formula & symmetry & system & theory & remark & result \\
\hline
Al4Ga2La(100) surface & No. 65 & 4.2 Å slab & r2SCAN & - & average nearest-neighbor distance 2.695 Å; slab thickness between the outermost nuclei 2.465 Å; shortest interatomic distance 2.583 Å \\
Al6CoRh2Ru3 & No. 71 & neutral Rh vacancy (V_{Rh}), calculated in a cell of 24 atoms & r2SCAN & - & electronic DOS in a window of about ±0.4 eV centered on the Fermi energy 0.347 states/eV per atom \\
Sr2OPo & P4/nmm & (100) surface, 9.6 Å film & r2SCAN+D3(BJ) & - & electron affinity χ 2.02 eV \\
tetragonal Mo5Si3 & I4/mcm & - & HSE06 & - & electronic DOS in a window of about ±0.4 eV centered on the Fermi energy 0.466 states/eV per atom \\
PtSi2 & No. 58 & Sn at the Pt position (Sn_{Pt}), 1 out of 8 & PET-OMAD-S (machine-learned potential) & - & substitutional energy 2.67 eV \\
BGa2Ru2Y & No. 123 & Ir at the Ru position (Ir_{Ru}), 1 out of 8 & r2SCAN & - & electronic DOS in a window of about ±0.4 eV centered on the Fermi energy 0.320 states/eV per atom \\
Sc3SeTe(010) surface & No. 11 & 5.8 Å slab & PBEsol & doubtful: the cell's symmetry or starting geometry may have kept it from a lower structure & electronic DOS in a window of about ±0.2 eV centered on the Fermi energy 1.297 states/eV per atom \\
Al5GaP5As & P1 & - & r2SCAN+D3(BJ)-ATM & - & heat of formation -0.67 eV atom⁻¹ \\
Fe2OSe2Sr & No. 59 & S at the Se position (S_{Se}), 1 out of 8 & r2SCAN+rVV10 & not the ground state & substitutional energy -0.47 eV \\
Ta2VFe & P4/mmm & - & PBEsol & - & heat of formation -0.14 eV atom⁻¹ \\
CMn2Sc2Si2 & No. 139 & Nb at the Sc position (Nb_{Sc}), 1 out of 10 & r2SCAN+rVV10 & - & electronic DOS in a window of about ±0.4 eV centered on the Fermi energy 0.621 states/eV per atom; DOS spin polarization near EF 2.33 %; total magnetic moment per cell 12.06 μB; maximum local spin moment 2.222 μB \\
ordered InTe0.5Se0.5 & No. 186 & isolated sheet, 2L & rev-vdW-DF2 & doubtful & electron affinity χ 5.11 eV \\
Se4Ti5(001) surface & No. 87 & 3.4 Å slab & r2SCAN & - & surface energy σ 1.18 J m-2 \\
Ge2PdPt & No. 31 & - & LDA & - & electronic DOS in a window of about ±0.4 eV centered on the Fermi energy 0.292 states/eV per atom \\
Al2C2HfTi3 & No. 156 & Nb at the Ti position (Nb_{Ti}) (site 3 of 3), 1 out of 12 & MS1 & - & electronic DOS in a window of about ±0.4 eV centered on the Fermi energy 0.353 states/eV per atom \\
AlBaCaPt & No. 160 & - & MS-B86bl & - & electronic DOS in a window of about ±0.4 eV centered on the Fermi energy 0.879 states/eV per atom \\
CaMnCl4 & P2/m & sheet, 1 layer & r2SCAN+rVV10 & - & net magnetic moment μ 0.83 μ_B/atom \\
Al12Hf4Sc3Zr & No. 1 & - & PET-OMat-S (machine-learned potential) & - & VRH shear modulus G 60.24 GPa; E_Hill 149.8 GPa; max. Γ phonon freq. (computed cell) 376.3 cm^-1; mixing energy relative to HfZrAl3 and HfScAl3 in the C2 structure 2.197 meV per atom; νH 0.243; polycrystalline longitudinal sound velocity 5.627 km/s \\
In4NP3 & P3m1 & (11-20) surface, 6.0 Å film & PBEsol+D3 & - & IP 5.14 eV \\
Co4Pd & No. 166 & - & r2SCAN & without LO-TO splitting & highest optical phonon frequency at Γ 278 cm^-1 \\
Ba8CaSe3Te6 & No. 157 & - & r2SCAN+D4 & - & me* 0.40 m_e \\
Ba2O7Ta2 & No. 12 & neutral O vacancy (V_{O}) (site 1 of 3), calculated in a cell of 33 atoms & DD-RSH-CAM & - & calculated largest gap near EF 5.620 eV; calculated energy gap between occupied and unoccupied states 5.620 eV \\
ordered Sn0.25Si0.25Ge0.5 & No. 26 & - & LAK & doubtful: it includes the strain energy of another functional's geometry & heat of formation 0.11 eV atom⁻¹ \\
MnP-type ZrTe & Pnma & (110) surface, 6.7 Å film & r2SCAN & - & average nearest-neighbor distance 2.823 Å; shortest interatomic distance 2.773 Å \\
O16PdSi7 & No. 1 & long dopant–dopant distance & MGGAC & - & total magnetic moment per cell 3.983 μB; maximum local spin moment 0.941 μB \\
O3TiW & No. 12 & - & LDA+U & - & electronic DOS in a window of about ±0.2 eV centered on the Fermi energy 0.559 states/eV per atom \\
TeO3 & P6322 & neutral H interstitial, 48-atom cell & r2SCAN & - & maximum host-atom displacement 0.118 Å \\
Cu2HfS3(100) surface & No. 11 & 6.0 Å slab & HSE06 & - & calculated E_gap 1.74 eV \\
Mn2FeCo5B4 & Cm & neutral Mn-on-Co antisite (site 4 of 5), 36-atom cell, from the pure elements & PBEsol & - & E_f -0.17 eV \\
wolframite-type iron vanadate(001) surface & No. 13 & 4.8 Å slab & PBEsol & not the ground state; doubtful: the result may have an error that comes from the set-up or the analysis & maximum local spin moment 3.571 μB \\
Br4RaSr & No. 166 & neutral Sr vacancy (V_{Sr}), relative to the pure elements, supercell of 24 atoms & r2SCAN & - & E_f 9.50 eV \\
Pd2SnTi & - & (100)-oriented slab, t_film ≈ 8 Å, surface ∥ parent {110}_tet & r2SCAN & - & work function φ 4.47 eV \\